monoclinic ZrAg₂Rb₂Se₂Te₂ [C2], neutral Rb monovacancy, 36-atom supercell
functional: r2SCAN
calculated widest DOS gap near the Fermi level EF: 2.075 eV
calculated electronic gap between occupied and empty levels: 0.000 eV